Calculated properties

Compound; Symmetry; Method; Free-carrier plasma frequency [eV]; rms band velocity at the Fermi level [×10⁵ m/s]; Bulk resistivity × electron mean free path [×10⁻¹⁶ Ω m²]; ωp,min [eV]; ωp,max [eV]; ρ0λ along the best axis [×10⁻¹⁶ Ω m²]
Sr2PtCuN; P4/mmm; DFT (r2SCAN); 1.47; 2.79; 67.7; 1.19; 1.92; 40.6
ZrRh₂Si₂; I4/mmm; DFT (r2SCAN); 5.24; 6.75; 12.6; 4.39; 6.62; 8.35
Fe₃S; I-4; DFT (r2SCAN); 1.55; 1.88; 47.2; 1.25; 2.02; 31.0
Ca₂MgGa₄Al₃; P-4m2; DFT (r2SCAN); 4.29; 8.32; 23.9; 2.11; 5.04; 17.8
Sc₃Rh₄Si₄; Immm; DFT (r2SCAN); 3.28; 3.85; 18.8; 2.71; 4.14; 11.8
YAgAs₂; Pnma; DFT (r2SCAN); 2.43; 6.29; 57.7; 0.72; 3.49; 30.5
La₁₀Sn₃Bi₃; P-62m; DFT (r2SCAN); 1.82; 2.71; 50.1; 1.50; 2.33; 35.6
ordered Hf₂.₅Ti₂.₅Sn₃; Amm2; DFT (r2SCAN); 2.14; 2.48; 28.3; 1.81; 2.67; 19.9